First-principles data

Arsenic on the oxygen site in corundum-type Ga2O3 (growth conditions chosen to minimise the dopant's formation energy, chemical potentials of 0 eV (As) and -2.85 eV (O) referenced to the elements) was studied in r2SCAN with HSE06 band edges (remark: an unsure finite-size correction; not checked against measurements), where its defect formation energy of the +7 charge state for EF at the valence band edge equals -8.76 eV.
Re on Pb's site in PbZrO3 in Pbam (on the 4h site with 8 O neighbours at a mean 2.73 Å, in the growth that favours it most, with chemical potentials relative to the elements of 0 eV for Re and -0.02 eV for Pb) was studied in r2SCAN with HSE06 band edges (remark: not checked against measurements), where its defect formation energy of the -2 charge state for EF at the valence band edge equals 9.38 eV, its defect formation energy of the -3 charge state for EF at the valence band edge equals 12.41 eV and its energy of defect formation with the Fermi level at the gap centre equals 2.27 eV.